Simulation summary

Compound, Symmetry, Case, Theory, Result, measured
Pd7Ni2Sn2Sb, No. 164, -, DFT-PBEsol, V/N 15.2 Å3/atom, -
CrRu2Ir6, No. 12, biaxially strained by +0.8% in the (001) plane, PBEsol+DMFT, maximum long-time d-shell magnetic moment in the paramagnetic phase 0.414 μ_B; highest instantaneous on-site magnetic moment of the d electrons 2.098 μ_B; mass enhancement factor 1.128, -
FeNi3, No. 139, -, SevenNet-l3i5 (machine-learned potential), heat of formation -0.08 eV atom⁻¹, -
Rh, Fm-3m, -, MACE-MPA-0 (machine-learned potential), bulk elastic modulus 298 GPa, bulk modulus 282 GPa (fcc)